Calculations on orthorhombic La17ScZn17GeSi18 (Pmm2, orthorhombic) with DFT (r2SCAN) yield a B0 of 82 GPa.
Calculations on hexagonal Ca6RuPd2 (P-62m, hexagonal) with DFT (r2SCAN) yield a B0 of 43 GPa.
With r2SCAN+rVV10, we obtain for trigonal Ga4SbAs3 (P3m1, trigonal) a B0 of 68 GPa.
With DFT (PBEsol), we obtain for hexagonal Hf3Sn2B4 (P-6m2, hexagonal) a B0 of 156 GPa.
With r2SCAN+rVV10, we obtain for orthorhombic KSi2As2 (Immm, orthorhombic) a B0 of 27 GPa.
Calculations on Ce2SbO2 (P-3m1) with DFT (r2SCAN) yield a B0 of 77 GPa.
With r2SCAN+U, we obtain for trigonal ZnMnTeO6 (P312, trigonal) a B0 of 151 GPa.
Calculations on monoclinic ZnHPTeO6 (P21, monoclinic) with r2SCAN+D4 yield a B0 of 54 GPa.
With DFT (r2SCAN), we obtain for CrAsO4 (Cmcm) a B0 of 116 GPa.
With DFT (r2SCAN), we obtain for tetragonal HfSn4O6 (P-421c, tetragonal) a B0 of 31 GPa.
Calculations on triclinic NaLiSi10O21 (P-1, triclinic) with r2SCAN+rVV10 yield a B0 of 39 GPa.
Calculations on PdF2-type nickel(II) fluoride (Pa-3, cubic) with r2SCAN+U yield a B0 of 140 GPa. As measured, NiF2 (rutile, P42/mnm) has a bulk modulus of 120.71 GPa (300 K, adiabatic, Hill average from single-crystal elastic constants, ultrasonic pulse).
Calculations on tetragonal Ti4N5 (I4/m, tetragonal) with DFT (r2SCAN) yield a B0 of 238 GPa.
Calculations on tetragonal HfTi4N5 (I4/m, tetragonal) with DFT (r2SCAN) yield a B0 of 285 GPa.
Calculations on orthorhombic CsSrMnCrN4 (Pbcm, orthorhombic) with DFT (PBEsol) yield a B0 of 56 GPa.
Calculations on hexagonal GST (P-3m1, trigonal) with r2SCAN+rVV10 yield a B0 of 35 GPa. When it is measured, the bulk modulus is 44 GPa (trigonal, Birch-Murnaghan fit).